| formula | symmetry | theory | remark | result |
|---|---|---|---|---|
| Nb5VMo2 | C2, No. 5 | DFT-LDA | doubtful: it includes the strain energy of another functional's geometry | formation energy referenced to the Immm phases of V3Mo and Nb3Mo 26.18 meV/atom |
| MoPtCu | P-6m2, No. 187 | HSE | - | theoretical electronic band gap 0.00 eV |